SiSn (P63mc) by DFT-HSE06 -> calculated energy band gap 0.94 eV
O1-NiO2 (P-3m1), +1.5% uniaxial strain along [1-100] by HSE06+D3(BJ) -> calculated energy band gap 2.23 eV
PbSnSSe (P2/m), -1.6% biaxial strain in the (010) plane by HSEsol+SOC -> calculated energy band gap 0.30 eV
tetragonal Ta4Au (I4/m), +2% biaxial strain in the (110) plane by vdW-DF3-opt2 -> calculated energy band gap 0.00 eV